Crystal	Space group	Case	Method	Result
C14 HfFe2	P63/mmc, no. 194	(10-10) facet, d_slab = 8.4 Å	r²SCAN	mean distance to the nearest neighbour 2.593 Å; distance between the film's outermost nuclei 7.184 Å; shortest distance between two atoms 2.409 Å
VPd5Au2	I4/mmm, no. 139	(100) facet, d_slab = 5.9 Å	GGA-PBEsol	mean distance to the nearest neighbour 2.653 Å; distance between the film's outermost nuclei 4.105 Å; shortest distance between two atoms 2.528 Å
Cd4SnS4Se	R3m, no. 160	(11-20) facet, d_slab = 3.9 Å	r²SCAN	mean distance to the nearest neighbour 2.531 Å; distance between the film's outermost nuclei 2.982 Å; shortest distance between two atoms 2.396 Å
Fr2NaInF6	Fm-3m, no. 225	(110) facet, d_slab = 6.4 Å	HSE	mean distance to the nearest neighbour 2.263 Å; distance between the film's outermost nuclei 5.626 Å; shortest distance between two atoms 2.031 Å
Ba2PtPdGa6	R-3m, no. 166	(11-20) facet, d_slab = 13.1 Å	r²SCAN	mean distance to the nearest neighbour 2.666 Å; distance between the film's outermost nuclei 12.21 Å; shortest distance between two atoms 2.406 Å
NiCu4	-	thin film exposing the (110) face, approximately 8 Å thick, {210} in cubic notation, with ruthenium replacing the outermost copper	GGA-PBEsol	mean distance to the nearest neighbour 2.448 Å; height between the outermost atoms 7.037 Å; distance from a replaced site to the nearest atom of the rest of the film 2.420 Å
Na2HfI6	R-3, no. 148	freestanding sheet, 2-layer-thick film	HSE06+D3	mean distance to the nearest neighbour 2.923 Å; height between the outermost atoms 10.32 Å; mean spacing of the layers 6.937 Å
Sn2PtS5Se	Cm	sheet, 2 layers	r2SCAN+D3(BJ)	mean distance to the nearest neighbour 2.472 Å; height between the outermost atoms 8.827 Å; mean spacing of the layers 5.848 Å
Pd6Cu2Ge	C2/m, no. 12	(100) facet, d_slab = 8.0 Å	r²SCAN	mean distance to the nearest neighbour 2.511 Å; distance between the film's outermost nuclei 6.711 Å; shortest distance between two atoms 2.446 Å
V4InC2Sb	P-6m2, no. 187	(11-20) facet, d_slab = 6.1 Å	r²SCAN	mean distance to the nearest neighbour 2.163 Å; distance between the film's outermost nuclei 5.838 Å; shortest distance between two atoms 1.930 Å
In2SnTeO8	Cmmm, no. 65	(100) facet, d_slab = 10.0 Å	r²SCAN	mean distance to the nearest neighbour 1.976 Å; distance between the film's outermost nuclei 9.453 Å; shortest distance between two atoms 1.873 Å
Ga3AlAs3Sb	R3m, no. 160	(11-20) facet, d_slab = 4.1 Å	HSE	mean distance to the nearest neighbour 2.426 Å; distance between the film's outermost nuclei 2.995 Å; shortest distance between two atoms 2.391 Å